Calculated properties

[r²SCAN+U] NaMnCl4 [R-3]: E_hull (compound itself excluded from the hull) = 25 meV/atom
[PBE] CsNbN2 [P41212]: E_hull (compound itself excluded from the hull) = -172 meV/atom
[r²SCAN+rVV10] CoMnS2 [#26]: E_hull (compound itself excluded from the hull) = 26 meV/atom
[r2SCAN] KCuH2 [#15]: E_hull (compound itself excluded from the hull) = -31 meV/atom
[r²SCAN+rVV10] As2Se3 [P-3m1]: E_hull (compound itself excluded from the hull) = 39 meV/atom
[r2SCAN] TlSr2PoO6 [#14]: E_hull (compound itself excluded from the hull) = 11 meV/atom, density of states at the Fermi level = 0.15 per eV per atom
[r²SCAN+rVV10] Ba4Ac2GeTe5 [#164]: E_hull (compound itself excluded from the hull) = 36 meV/atom, cohesive energy Ec = 4.62 eV/atom
[r2SCAN] KCuMn3Se4 [#67]: E_hull (compound itself excluded from the hull) = 25 meV/atom